Calculated properties

Calculations on the aqueous cleavage of the Si-O bond of Si(OH)3-OSi(OH)3 (a cluster model of SiO2) by HF (3 further explicit waters, etchant at 1 mol/L, associative path) with LC-ωPBE-D3(BJ)/SMD//B3LYP-D4 (remark: this method missed its lab check) yield a maximum Gibbs energy rise from the reactants or any minimum to a later transition state at 25 °C of 59.5 kJ/mol and a log10(k_Eyring/s⁻¹) per bond at 25 °C with 1 mol/L etchant of 2.4. Calculations on neutral hydrolysis of the Si–C bond of the SiC or SiCO model cluster SiF3-CH2SiH3 in water (3 further explicit waters, in pure water, an alternative to the lowest path found, associative path) with ωB97M-V/C-PCM//B3LYP-D4 (remark: this method missed its lab check) yield a maximum Gibbs energy rise from the reactants or any minimum to a later transition state at 25 °C of 159.1 kJ/mol.